Calculated properties

amorphous InGaZnO4 of low density (5.53 g/cm³), In atom (neighbours O at 2.02, 2.05, 2.13, 2.14 and 2.62 Å; nearest metal Zn at 3.08 Å; 2.41 Å from the defect) at an O vacancy (charge +2; the missing O was bonded to 3 In and 1 Zn; nearest metals In at 2.2 Å, In at 2.4 Å, In at 2.8 Å, In at 3.3 Å and Zn at 3.5 Å) by r2SCAN (remark: such values missed their lab check, which had only other elements; a learned potential made the glass; includes a lasting rearrangement of the glass) -> ¹¹⁵In NMR quadrupolar coupling parameter C_Q -344 MHz, η (EFG) 0.31
amorphous phase of In-Ga-Zn-O with 3:1:2 cation stoichiometry, In atom (with a share of the trapped electrons; neighbours O at 2.12, 2.14, 2.30 and 2.37 Å; nearest metal In at 2.87 Å; 1.69 Å from the defect) at an O vacancy holding one H (charge -1; as H on metal; the missing O was bonded to 2 In and 2 Zn; nearest metals In at 1.3 Å, In at 1.7 Å, In at 2.8 Å, Zn at 3.8 Å and Ga at 3.8 Å) by r2SCAN (remark: such values missed their lab check, which had only other elements; a learned potential made the glass; metals trap two of the electrons, and in HSE06 such forms are almost never as stable as charge +1) -> ¹¹⁵In NMR quadrupolar coupling parameter C_Q 373 MHz, η (EFG) 0.47
amorphous phase of In-Ga-Zn-O with 3:1:1 cation stoichiometry, In atom (bonded to 6 O; 3.75 Å from the defect) at an O vacancy holding one H (charge -1; as H on metal; the missing O was bonded to 2 In and 2 Zn; nearest metals Zn at 2.0 Å, In at 2.3 Å, In at 2.4 Å, Ga at 2.5 Å and Zn at 2.6 Å) by r2SCAN (remark: such values missed their lab check, which had only other elements; a learned potential made the glass; it may ionize in a larger cell; metals trap two of the electrons, and in HSE06 such forms are almost never as stable as charge +1) -> ¹¹⁵In NMR quadrupolar coupling parameter C_Q -190 MHz, η (EFG) 0.56
amorphous In2O3, In atom (bonded to 5 O; 3.13 Å from the defect) at interstitial H (charge -1; as a hydroxyl; nearest metals In at 2.7 Å, In at 2.7 Å, In at 2.8 Å, In at 3.0 Å and In at 3.1 Å) by HSE06 on r2SCAN geometries (remark: such values missed their lab check, which had only other elements; a learned potential made the glass; it may ionize in a larger cell; metals trap two of the electrons, and in HSE06 such forms are almost never as stable as charge +1) -> ¹¹⁵In NMR quadrupolar coupling parameter C_Q 163 MHz
amorphous In-Ga-O with In:Ga = 3:1, In atom (bonded to 5 O; 2.29 Å from the defect) at an O vacancy (charge +2; the missing O was bonded to 1 In and 2 Ga; nearest metals Ga at 2.1 Å, In at 2.3 Å, Ga at 2.8 Å, In at 3.4 Å and Ga at 3.4 Å) by LAK on r2SCAN geometries (remark: such values missed their lab check, which had only other elements; a learned potential made the glass; includes a lasting rearrangement of the glass) -> ¹¹⁵In NMR quadrupolar coupling parameter C_Q 183 MHz
amorphous In-Zn-O with In:Zn = 1:2, In atom (bonded to 5 O; 2.75 Å from the defect) at interstitial H (charge -1; as a hydroxyl; nearest metals Zn at 2.3 Å, Zn at 2.4 Å, Zn at 2.5 Å, In at 2.8 Å and Zn at 3.0 Å) by HSE06 on r2SCAN geometries (remark: such values missed their lab check, which had only other elements; a learned potential made the glass; metals trap two of the electrons, and in HSE06 such forms are almost never as stable as charge +1) -> ¹¹⁵In NMR quadrupolar coupling parameter C_Q 85 MHz